monoclinic Be2 Hg1 Se4 Zn1 [#8], (010) slab, 7.7 Å thick film by HISS+SOC => theoretical band gap E<sub>g</sub> 3.1 eV
orthorhombic S2 Sn1 Sr1 [#31], (010) slab, 11.8 Å thick film by HSE06 hybrid DFT => theoretical band gap E<sub>g</sub> 1.0 eV